Calculated properties

Calculations on a two-dimensional (2D) nanosheet of TaInS2Se2 (Pm) (3 monolayers) with PBE+D3(BJ) yield an average distance from each atom to its closest neighbor of 2.523 Å, a vertical distance between the top and bottom atoms of 14.81 Å and a mean interlayer spacing ⟨d⟩ of 5.857 Å.